DFT results

| compound | space group | method | CBM effective mass [m_e] |
|---|---|---|---|
| 2H-tin(IV) sulfide | - | HSE06+D3 | 0.45 |
| trigonal MgCd3Zn2S6 | #156 | TASK | 0.28 |